{"compound": "Ba3Al2GeSi", "system": "slab cut parallel to the (100) plane, with a thickness of about 11 Å, orientation given in the ordered crystal's own axes", "method": "DFT-HSE06", "theoretical E_g [eV]": 0.00}
{"compound": "Ti2CSb", "space_group": "R-3m, No. 166", "system": "B_C, 1 out of 7", "method": "MS1", "remark": "doubtful: it includes the strain energy of another functional's geometry", "substitution energy E_sub [eV]": 0.69}
{"compound": "wurtzite-stannite Cu2ZnGeS4", "system": "Fe_Cu, 1 out of 8", "method": "DFT-PBEsol", "total spin moment per cell [μB]": 3.009, "largest local spin magnetic moment μ_spin [μB]": 2.509}
{"compound": "Co2Ag3Cu2", "space_group": "Cm, No. 8", "system": "neutral Ag_Co (next to 5 Ag, 2 Co and 5 Cu), 35-site supercell", "method": "DFT-PBEsol", "mean radial shift ⟨Δr⟩ of the defect's first neighbours (negative if inward) [Å]": 0.075, "displacement d_max of the most displaced host atom [Å]": 0.176}
{"compound": "SrTeF6(1 0 0) surface", "space_group": "C2/m, No. 12", "system": "t_film = 8.9 Å", "method": "HISS+SOC", "IP [eV]": 8.88}
{"compound": "FeAl2B2", "space_group": "P4/mbm", "system": "neutral B interstitial, 40-atom cell", "method": "DFT-PBEsol", "average DOS within approximately ±0.4 eV of the Fermi level [states/eV per atom]": 0.313, "spin polarisation in the vicinity of the Fermi level [%]": 1.38, "total spin moment per cell [μB]": 2.893, "largest local spin magnetic moment μ_spin [μB]": 0.507}
{"compound": "Na2Li2RuO4", "space_group": "C2/m, No. 12", "method": "HISS", "remark": "not the ground state", "theoretical largest E_g near the Fermi energy [eV]": 3.383, "theoretical E_LUMO − E_HOMO [eV]": 3.383, "largest local spin magnetic moment μ_spin [μB]": 1.364}
{"compound": "TaPt2(0 0 1) surface", "space_group": "I4/mmm, No. 139", "system": "t_film = 8.4 Å", "method": "HSEsol", "theoretical E_g [eV]": 0.00}
{"compound": "Sb2AsTeSe", "space_group": "C2/m, No. 12", "method": "DFT-r2SCAN", "theoretical E_g [eV]": 0.00}
{"compound": "Sr2La4Sn3O2", "space_group": "I4/mmm, No. 139", "method": "DFT-PBEsol", "cell volume per atom [A^3/atom]": 28.8}
{"compound": "FeCo4(1 0 0) surface", "space_group": "I4/m, No. 87", "system": "t_film = 9.4 Å", "method": "r²SCAN+rVV10", "electron work function [eV]": 4.47}
{"compound": "WCoPt", "space_group": "Imm2, No. 44", "system": "neutral W_Pt, 27-site supercell", "method": "DFT-r2SCAN", "average DOS within approximately ±0.4 eV of the Fermi level [states/eV per atom]": 0.807}
{"compound": "Cs2Sr2PAs", "space_group": "P4mm, No. 99", "system": "neutral V_Cs (next to 1 P), supercell size: 24 atoms, reference: pure elements", "method": "r²SCAN+rVV10", "remark": "doubtful: it includes the strain energy of another functional's geometry", "energy of formation [eV]": 2.28}
{"compound": "CaPt6B2", "space_group": "P-31m, No. 162", "system": "neutral V_B, 27-site supercell", "method": "DFT-HSE06", "average DOS within approximately ±0.4 eV of the Fermi level [states/eV per atom]": 0.283}
{"compound": "Cu5Ge", "space_group": "R32, No. 155", "system": "neutral V_Cu (next to 9 Cu and 3 Ge), 24-site supercell", "method": "DFT-PBEsol", "average DOS within approximately ±0.4 eV of the Fermi level [states/eV per atom]": 0.286}
{"compound": "RbIF", "space_group": "I4/mmm, No. 139", "method": "DFT-r2SCAN", "lattice parameter a [Å]": 4.178, "c [Å]": 20.97, "ρ_calc [g/cc]": 4.199, "mean NN distance [Å]": 2.660, "shortest interatomic distance [Å]": 2.625}